First-principles data

With PBE, we obtain for ordered Hf0.5Zr0.5O2 (Pc) (remark: doubtful: it includes the strain energy of another functional's geometry) a mixing energy relative to HfO2 and ZrO2 in the Pca21 structure of -0.140 meV/atom.